GGA-PBEsol predicts that monoclinic K$_{2}$S$_{2}$O$_{4}$ClF (Pm) (-3% [100] uniaxial strain, lateral dimensions fixed) (remark: doubtful) has a directionally averaged hole effective mass (harmonic mean) of 0.535 m_e. r²SCAN predicts that Zr2Au3In3 (Amm2) (remark: doubtful: it includes the strain energy of another functional's geometry) has a formation energy from the elements of -0.4 eV atom⁻¹. r²SCAN gives orthorhombic TiGeSi$_{2}$O$_{8}$ (Imm2) a m$_{e}$* of 1.51 m_e. revPBE gives orthorhombic Sr$_{2}$ScNbO$_{6}$ (Amm2) a m$_{e}$* of 1.18 m_e. GGA-PBEsol gives m-HfO$_{2}$ (remark: doubtful) a directionally averaged hole effective mass (harmonic mean) of 2.573 m_e. SevenNet-l3i5 (machine-learned potential) predicts that cubic Sn$_{3}$ZnO$_{4}$ (Pm$\bar{3}$m) has an incompressibility of 136 GPa. GGA-PBEsol predicts that orthorhombic NbPdSi$_{2}$ (Pmma) has a density ρ of 7.205 g/cm³, a nearest-neighbor distance averaged over all atoms of 2.526 Å, a lattice parameter a of 7.048 Å, a lattice constant b of 3.604 Å, a unit-cell edge length c of 4.636 Å and an avg. NN distance at the Nb site (7 neighbors) of 2.662 Å. GGA-PBEsol predicts that Ga2AlN3 (Cm) (+3% uniaxial strain along [100], other dimensions held) has a m$_{e}$* of 0.20 m_e. PW91 predicts that tetragonal Bi$_{2}$ScAlO$_{6}$ (P4/mmm) has a computed minimum direct band gap of 1.044 eV. LDA gives orthorhombic BaSrZr$_{2}$O$_{6}$ (Pmm2) a computed band gap E$_{g}$ of 3.2 eV. r²SCAN predicts that trigonal Hf$_{2}$Zr$_{3}$NbN$_{6}$ (P3m1) (+1.2% [1$\bar{1}$00]/[0001] shear strain) has an electronic density of states near the Fermi level (within about 0.4 eV) of 0.269 states/eV per atom. GGA-PBE predicts that orthorhombic ordered Zr$_{0.5}$Hf$_{0.5}$Cu (Pmma) (at 16 gigapascals) has a lattice parameter a of 4.008 Å, a lattice constant b of 3.069 Å, a unit-cell edge length c of 10.17 Å, a density ρ of 10.54 g/cm³, a nearest-neighbor distance averaged over all atoms of 2.564 Å and a distance from hafnium to the closest atom in its first coordination shell of 2.665 Å. B3PW91 gives tetragonal ordered BaSe$_{0.5}$S$_{0.5}$ (P4/mmm) (ε$_{biax}$ = +3.6% in the (001) plane, all other strains zero) a computed band gap E$_{g}$ of 3.4 eV. HSE06@PBE predicts that trigonal K$_{2}$Sb$_{2}$Al$_{2}$O$_{7}$ (P$\bar{3}$m1) has a computed minimum direct band gap of 4.765 eV. GGA-PBE gives tetrataenite (NiFe) (+1.6% uniaxial deformation along [001]) an electronic density of states near the Fermi level (within about 0.2 eV) of 0.647 states/eV per atom, an average v$_{F}$ of 4.669 10⁵ m/s, a spin polarization near E$_{F}$ of -41.58 %, a maximum local spin moment of 2.635 μ_B, an energy difference ΔE with respect to the unstrained lattice of 1.604 meV/atom and a uniaxial stress (+ tensile, − compressive) of 3.053 GPa. As measured, unstrained Fe0.5Ni0.5 (alloy, Fm-3m) has an ordered moment of 2.54 μB (single crystal, for Fe, 300 K, disordered, neutron scattering). MACE-MPA-0+D3(BJ) (machine-learned potential) predicts that orthorhombic ordered MoSe$_{1.5}$Te$_{0.5}$ (Imm2) ((010) plane strained biaxially by +1.5%) has an energy difference ΔE with respect to the unstrained lattice of 4.952 meV/atom and a mean in-plane stress (negative in compression) of 2.366 GPa. GGA-PBE predicts that V2TaNbO8 (C2/m) (+3% uniaxial strain along [100]) has a cell volume per atom of 11 Å3/atom. GGA-PBEsol gives monoclinic ordered In$_{0.75}$Ga$_{0.25}$N (C2/m) ((001) plane strained biaxially by -1.6%) a largest Ga–ligand distance in the first coordination shell of 2.255 Å and a (001) out-of-plane strain of 1.223 %. GFN1-xTB (tight binding) predicts that tetragonal ordered AlAs$_{0.5}$P$_{0.5}$ (P$\bar{4}$m2) (-1.5% uniaxial deformation along [001]) has a cell volume per atom of 21 Å3/atom. GGA-PBE gives PtCuSn2 (Pnnm) (+3% biaxial strain in the (001) plane) a lattice parameter a of 5.453 Å, a lattice constant b of 7.322 Å, a unit-cell edge length c of 4.106 Å, a density ρ of 10.05 g/cm³, a nearest-neighbor distance averaged over all atoms of 2.727 Å and a distance from platinum to the closest atom in its first coordination shell of 2.727 Å. GGA-PBE gives BaPbZr2O6 (Pmm2) (-1.5% biaxial strain in the (100) plane) (remark: doubtful) a directionally averaged hole effective mass (harmonic mean) of 1.661 m_e. Stillinger-Weber (force field) predicts that trigonal ordered Cd$_{0.5}$Hg$_{0.5}$Se (P3m1) ((0001) plane strained biaxially by +1%) has a cell volume per atom of 28 Å3/atom. GGA-PBE predicts that trigonal PbGe$_{7}$ (P3m1) (+2% uniaxial deformation along [0001]) has a cell volume per atom of 26 Å3/atom. PBEsol+D3(BJ) gives a two-dimensional structure of AgGaSSe (remark: doubtful) a work function φ of 5.5 eV. GGA-PBE predicts that trigonal LuYO$_{3}$ (P3m1) has a formation energy from the elements of -3.6 eV atom⁻¹. GGA-PBEsol predicts that Cd2Zn2S3Se (P3m1) has a cell volume per atom of 23 Å3/atom. MACE-MPA-0 (machine-learned potential) predicts that Ti (P6/mmm) (+1.6% biaxial strain in the (11-20) plane) has an energy difference ΔE with respect to the unstrained lattice of 5.649 meV/atom and a mean in-plane stress (negative in compression) of 3.292 GPa. GGA-PBEsol predicts that rhombohedral NdLa (R$\bar{3}$m) ((0001) plane strained biaxially by +1.5%) has a total magnetic moment per atom of 2.1 μB per atom. r²SCAN gives rhombohedral CoBi$_{2}$GeO$_{6}$ (R3) an electronic density of states near the Fermi level (within about 0.2 eV) of 0.503 states/eV per atom, a spin polarization near E$_{F}$ of -100 % and a maximum local spin moment of 2.631 μ_B. GGA-PBEsol predicts that tetragonal Ge$_{2}$Si (I$\bar{4}$m2) ((001) plane strained biaxially by -1%) (remark: without LO-TO splitting) has an ω$_{max}$(Γ) of 407 cm-1. LDA predicts that a sheet of SnTe has an EA of 3.7 eV. GGA-PBE predicts that monoclinic TaMoPt$_{4}$Si$_{6}$ (Pm) (+1.6% uniaxial deformation along [001]) has a largest Ta–ligand distance in the first coordination shell of 3.007 Å and an average lateral strain of -0.445 %.